Crystal	Symmetry	Theory	Result
orthorhombic Ca6Ag5Sb (calcium silver antimonide)	Immm	DFT-r2SCAN	volume 26 Å³ per atom
Li2Tl2NpS4	C2/m	DFT-HSE06	calculated bandgap 1.9 eV
trigonal Y-Hf-Rh compound Y2HfRh3	P-3m1	DFT-r2SCAN	ε1 at 633 nm -1.9; dielectric loss factor ε″ at 633 nm wavelength 12
triclinic C20H24F6N6O2Si	P-1	r2SCAN+rVV10	principal EFG component Vzz at the Si site -1.69 ×10²¹ V/m²; silicon electric field gradient (EFG) asymmetry parameter 0.19; principal EFG component Vzz at the O site -15.1 ×10²¹ V/m²; oxygen electric field gradient (EFG) asymmetry parameter 0.79; O NQCC (absolute value) 9.34 MHz; highest pure quadrupole resonance frequency of oxygen 2.56 MHz